DFT results

clean RuAl(110) slab, surface Al atom (bonded to 6 Ru and Al, and to F of the adsorbate; 0.2 Å above the adsorbate-free surface's top heavy atom; one of 2 alike) beside intact adsorbed MoF6, coverage 1.00 per nm² by r2SCAN+rVV10 (remark: partly dissociated, with a bond stretched by over 18%; at best metastable, as a reacted form is lower) -> d_min(Al–Ru) 2.52 angstrom, maximum Al–Ru bond length 2.70 angstrom, d_Al-Al 2.96 angstrom, length of the Al-F bond to the adsorbed species 1.81 angstrom